W3CrB4 [P1], point defect C_B (site 4 of 4), substituted fraction x = 1/16
functional: PBEsol
substitution energy E_sub: 2.15 eV

(010) CdZn4S3Te2 surface [Imm2], thickness t = 8.1 Å
functional: LDA
CBM depth below vacuum: 4.02 eV